First-principles data

| formula | space group | system | method | remark | result |
|---|---|---|---|---|---|
| monoclinic MgWO4 | - | Y_{W}, 1 of 8 replaced | optB86b-vdW | - | net spin moment of the cell 3.001 μB; largest spin moment on one atom 0.591 μB |
| Ba3RuN3 | #176 | - | DFT (r2SCAN) | - | density of states within about 0.4 eV of the Fermi level 0.726 states/eV per atom |
| PtN2O2 | R-3m | Co substituting for Pt, 1 in 7 | rVV10 | doubtful: the cell isn't fully relaxed | net spin moment of the cell 1 μB; largest spin moment on one atom 0.595 μB |
| UIrSn | #189 | (10-10) face, film 18.9 angstroms in thickness | DFT-PBEsol | - | net moment 0.7 μB per atom |
| Cs2CdAsH | #11 | - | DFT-PBEsol | - | mean electron mass 0.37 electron masses |
| Sr4SnO6 | #167 | In_{Sn}, 1 of 4 replaced | DFT-PBEsol | - | net spin moment of the cell 1 μB; largest spin moment on one atom 0.088 μB |
| MgZn4Se4Te | #8 | (0 1 0) face, film 8.2 angstroms in thickness | r²SCAN+D3(BJ) | - | electron affinity 3.3 eV |
| Zr3O | #163 | - | DFT (r2SCAN) | - | energy of formation -1.5 eV per atom |
| sodalite-type Ca4Al6O13 | - | S_{O} (3-fold site), dopant: S, 7.69% | hybrid DFT (HSE06) | - | calculated widest gap near the Fermi level 4.601 eV; calculated gap between filled and empty levels 4.601 eV |
| AlNbO4 | #13 | Nb_{Al}[0], cell size N_atoms = 48 | DFT (r2SCAN) | - | net spin moment of the cell 2 μB |
| NiCuIn3 | #156 | V_{In}[0] (next to 3 Cu, 6 In and 2 Ni), cell size N_atoms = 30 | DFT (r2SCAN) | - | mean outward shift of the defect site's first shell of neighbours -0.106 Å; largest shift of a host atom 0.409 Å |
| Ba2PN3 | #63 | (1 1 0) face, film 16.4 angstroms in thickness | DFT (r2SCAN) | - | mean distance to the nearest neighbour 1.995 Å; distance between the film's outermost nuclei 16.43 Å; shortest distance between two atoms 1.590 Å |
| MnPd2Ga | #139 | (1 0 0) face, film 5.9 angstroms in thickness | DFT (r2SCAN) | - | mean distance to the nearest neighbour 2.606 Å; distance between the film's outermost nuclei 4.260 Å; shortest distance between two atoms 2.566 Å |
| V6Au | #148 | - | hybrid DFT (HSE06) | - | calculated band gap 0.0 eV |
| Pt5SSe4Te5 | #156 | Br_{Se} (site 4 of 4), 1 of 12 replaced | r²SCAN+D3(BJ) | - | lattice constant a 3.880 Å; lattice constant c 26.01 Å; mean distance from the doped site to its 3 nearest neighbours 2.771 Å; change in volume per atom 1.274 % |
| Ca2Mn2P2N | #12 | (0 1 0) face, film 5.5 angstroms in thickness | DFT (r2SCAN) | doubtful | work function 3.9 eV |
| AgCrO3F | C2/m | - | HSE06+D3(BJ) | - | calculated widest gap near the Fermi level 2.685 eV; calculated gap between filled and empty levels 2.685 eV |
| Cs3AgO | #194 | - | DFT (r2SCAN) | - | energy of formation -0.7 eV per atom |
| Hf2NbAg | P4/mmm | - | hybrid DFT (HSE06) | doubtful: it includes the strain energy of another functional's geometry | energy of formation 0.0 eV per atom |
| ScAlGe | P4/nmm | (100) surface, 7.7 Å film | DFT-PBEsol | - | surface energy 1.3 J/m² |
| BaPt2Ga2 | #139 | Pt_{Ga}[0], cell size N_atoms = 25 | DFT (r2SCAN) | - | density of states within about 0.4 eV of the Fermi level 0.493 states/eV per atom |
| alpha-Co2Si | - | Au_{Si}, 1 of 8 replaced | DFT (r2SCAN) | - | lattice constant a 4.885 Å; lattice constant b 3.760 Å; lattice constant c 7.111 Å; mean distance from the doped site to its 10 nearest neighbours 2.512 Å; change in volume per atom 4.288 % |
| V11Mo | #71 | - | DFT (LDA) | - | density of states within about 0.4 eV of the Fermi level 1.541 states/eV per atom |
| Pb3Zn2S2Te3 | #8 | (0 1 0) face, film 8.2 angstroms in thickness | r²SCAN+rVV10 | - | electron affinity 3.8 eV |
| Y2IrPdC | #123 | Lu_{Y}, 1 of 12 replaced | DFT (r2SCAN) | - | density of states within about 0.4 eV of the Fermi level 0.386 states/eV per atom |
| MgYPt2 | Fm-3m | neutral Y vacancy, 32-atom cell | r²SCAN+D3(BJ)+SOC | - | density of states within about 0.4 eV of the Fermi level 0.404 states/eV per atom |
| W4Mo3 | #12 | (1 1 0) face, film 8.6 angstroms in thickness | HSEsol | - | work function 4.7 eV |
| HfTiAsP | #164 | - | hybrid DFT (HSE06) | - | calculated band gap 0.0 eV |
| YMn2PN | #63 | (1 0 0) face, film 5.4 angstroms in thickness | r²SCAN+rVV10 | - | work function 3.7 eV |
| MgZn2WN4 | #121 | (1 0 0) face, film 7.0 angstroms in thickness | DFT (r2SCAN) | - | surface energy 2.4 J/m² |
| InAl3As3Sb | #156 | - | DFT-PBEsol | - | lowest optical phonon at the zone centre (negative if imaginary) 39.80 cm⁻¹ |
| La4InGa2 | #166 | (10-11) face, film 13.4 angstroms in thickness | DFT (LDA) | - | work function 2.9 eV |